[rev-vdW-DF2] adsorbed NH3 on Al/Sc-terminated Al3Sc(111): ΔE_ZPE upon adsorption = 0.09 eV, q_ads (Bader) = 0.00 e, ΔΦ_ads at an area of 1.16 nm² per adsorbate = -0.66 eV, maximum harmonic vibrational wavenumber of the adsorbate = 3451 cm^-1
[rev-vdW-DF2] SiF3CH3(ads) on hex. MoSi2(10-11) (Si-term.): ΔE_ZPE upon adsorption = 0.01 eV, q_ads (Bader) = -0.06 e, ΔΦ_ads at an area of 1.07 nm² per adsorbate = -0.06 eV, maximum harmonic vibrational wavenumber of the adsorbate = 3037 cm^-1
[rev-vdW-DF2] (110)-oriented IrAl with Al(N(CH3)2)2Cp adsorbed on its Al/Ir-terminated surface: ΔE_ZPE upon adsorption = 0.03 eV, q_ads (Bader) = -0.16 e, ΔΦ_ads at an area of 1.79 nm² per adsorbate = -0.77 eV, maximum harmonic vibrational wavenumber of the adsorbate = 3082 cm^-1
[rev-vdW-DF2] MoO2I2 adsorbed on Si-terminated Mo5Si3(110): ΔE_ZPE upon adsorption = 0.01 eV, q_ads (Bader) = -2.08 e, ΔΦ_ads at an area of 1.01 nm² per adsorbate = 0.57 eV, maximum harmonic vibrational wavenumber of the adsorbate = 681 cm^-1
[rev-vdW-DF2] SiF2I2/Mo3Si(110) (Si-terminated) (remark: some starts fell apart, so it may be short-lived): ΔE_ZPE upon adsorption = -0.01 eV, q_ads (Bader) = -0.61 e, ΔΦ_ads at an area of 1.35 nm² per adsorbate = 0.54 eV, maximum harmonic vibrational wavenumber of the adsorbate = 871 cm^-1
[rev-vdW-DF2] Si2Cl6 adsorbed on Si-terminated ZrSi2(021) (axes c < a < b): ΔE_ZPE upon adsorption = 0.02 eV, q_ads (Bader) = -0.11 e, ΔΦ_ads at an area of 0.92 nm² per adsorbate = -0.13 eV, maximum harmonic vibrational wavenumber of the adsorbate = 581 cm^-1
[rev-vdW-DF2] H2/RuAl(100) (Al-terminated): ΔE_ZPE upon adsorption = 0.03 eV, q_ads (Bader) = -0.02 e, ΔΦ_ads at an area of 1.07 nm² per adsorbate = -0.01 eV, maximum harmonic vibrational wavenumber of the adsorbate = 4250 cm^-1
[rev-vdW-DF2] CH3CH2CH3 adsorbate on Ir(111): ΔE_ZPE upon adsorption = -0.03 eV, q_ads (Bader) = 0.05 e, ΔΦ_ads at an area of 1.03 nm² per adsorbate = -0.51 eV, maximum harmonic vibrational wavenumber of the adsorbate = 2994 cm^-1
[rev-vdW-DF2] SiBr2Cl2 adsorbed on Si-terminated TiSi(210) (axes b < c < a): ΔE_ZPE upon adsorption = 0.01 eV, q_ads (Bader) = -0.13 e, ΔΦ_ads at an area of 0.97 nm² per adsorbate = -0.33 eV, maximum harmonic vibrational wavenumber of the adsorbate = 576 cm^-1
[rev-vdW-DF2] CH3Cl/C54-TiSi2(111) (Si-terminated): ΔE_ZPE upon adsorption = 0.02 eV, q_ads (Bader) = -0.02 e, ΔΦ_ads at an area of 1.36 nm² per adsorbate = -0.50 eV, maximum harmonic vibrational wavenumber of the adsorbate = 3087 cm^-1
[rev-vdW-DF2] Zn(N(CH3)2)(C2H5) adsorbed on W(110) (remark: some starts fell apart, so it may be short-lived): ΔE_ZPE upon adsorption = 0.01 eV, q_ads (Bader) = -0.34 e, ΔΦ_ads at an area of 1.14 nm² per adsorbate = -0.55 eV, maximum harmonic vibrational wavenumber of the adsorbate = 2997 cm^-1
[rev-vdW-DF2] SiH2Cl2(ads) on Si-terminated WSi2(112), tetragonal phase: ΔE_ZPE upon adsorption = 0.01 eV, q_ads (Bader) = -0.04 e, ΔΦ_ads at an area of 1.24 nm² per adsorbate = -0.06 eV, maximum harmonic vibrational wavenumber of the adsorbate = 2211 cm^-1
[rev-vdW-DF2] PH3 adsorbed on the (010) surface of NiSi with mixed Ni/Si termination (lattice parameters b < a < c): ΔE_ZPE upon adsorption = 0.09 eV, q_ads (Bader) = 0.11 e, ΔΦ_ads at an area of 1.16 nm² per adsorbate = -0.50 eV, maximum harmonic vibrational wavenumber of the adsorbate = 2335 cm^-1
[rev-vdW-DF2] CH3CHCHC(CH3)O/CoSi2(111) (Si-terminated): ΔE_ZPE upon adsorption = 0.04 eV, q_ads (Bader) = -1.34 e, ΔΦ_ads at an area of 1.12 nm² per adsorbate = -0.65 eV, maximum harmonic vibrational wavenumber of the adsorbate = 3020 cm^-1
[rev-vdW-DF2] Si2H6 adsorbed on Si-terminated IrSi(011) (axes b < a < c) (remark: some starts fell apart, so it may be short-lived): ΔE_ZPE upon adsorption = -0.01 eV, q_ads (Bader) = 0.03 e, ΔΦ_ads at an area of 1.57 nm² per adsorbate = -0.36 eV, maximum harmonic vibrational wavenumber of the adsorbate = 2170 cm^-1
[rev-vdW-DF2] SiH4/δ-Ni2Si(100) (Ni-terminated, axes b < a < c): ΔE_ZPE upon adsorption = 0.02 eV, q_ads (Bader) = 0.03 e, ΔΦ_ads at an area of 1.05 nm² per adsorbate = 0.08 eV, maximum harmonic vibrational wavenumber of the adsorbate = 2132 cm^-1